Calculated properties

trigonal RbAu₃Te₂ [P3̄m1, No. 164] | r2SCAN+rVV10 | mean atomic volume 31.9 Å3/atom